PBEsol run on H-terminated Ge(100)-(2×1) (one H per dimer atom), band of the symmetric C-H stretch of CH3 bonded to C (3 modes per cell) at the reacting site after the step Ge-H* + Hf(NEtMe)4 → Ge-Hf(NEtMe)3* + HNEtMe, supercell cross-section 1.3 nm² (remark: not checked against measurements; the product may have lower forms; rough, from few k-points) finished: sum of the two in-plane components of the infrared intensity per cell = 20 km/mol
r²SCAN+rVV10 run on HfO2(-111) (monoclinic, hydroxylated, terminal OH 2.3/nm², bridging OH 2.3/nm²), band of the Hf-O stretch of OH bonded to Hf (one mode per cell) at the reacting site before the step O-H* + WF6 → O-WF5* + HF, supercell cross-section 1.3 nm² (remark: not checked against measurements; less sure, as it couples to atoms that were held) finished: out-of-plane IR intensity per cell = 26 km/mol
r²SCAN+rVV10 run on clean, 2×1-reconstructed (001) face of silicon, band of the antisymmetric Si-C stretch of C bonded to four Si (mixed with the motion of the slab's own bonds; twist of SiH2 bonded to C and Si; one mode per cell) at the reacting site after the step Si2H6(g) → Si2H5* + H* (at the two atoms of one dimer (bare Si and bare C)), supercell cross-section 2.4 nm² (remark: not checked against measurements; this method's intensities are noisy on Si and Ge, and weak ones by twofold or more; the product may have lower forms; less sure, as it couples to atoms that were held) finished: out-of-plane IR intensity per cell = 0.0 km/mol
rev-vdW-DF2 run on hydroxylated α-cristobalite SiO2(101) (single silanols, 4.9 OH/nm²), band of the rock of CH3 bonded to N (the 2nd highest in wavenumber of 4 such; one mode per cell) at the reacting site after the step O-H* + SiMe2(NMe2)2 → O-SiMe2(NMe2)* + HNMe2, supercell cross-section 1.6 nm² (remark: not checked against measurements; the product may have lower forms) finished: out-of-plane IR intensity per cell = 5.5 km/mol